With Stillinger-Weber (force field), we obtain for ordered Cd0.2Hg0.8S [I-4] a frequency of the lowest Γ-point optical mode (negative values denote imaginary frequencies) of 75.38 cm⁻¹.
With SevenNet-l3i5 (machine-learned potential), we obtain for Mg3WNi12 [P4/mmm] a frequency of the lowest Γ-point optical mode (negative values denote imaginary frequencies) of 62.18 cm⁻¹.
Calculations on C20H18 [C2] (at 1.5 GPa) with r2SCAN+D3(BJ) yield a frequency of the lowest Γ-point optical mode (negative values denote imaginary frequencies) of 61.10 cm⁻¹.
Calculations on Nb2Co8NiTa [P3m1] with SevenNet-0 (machine-learned potential) yield a frequency of the lowest Γ-point optical mode (negative values denote imaginary frequencies) of 42.21 cm⁻¹.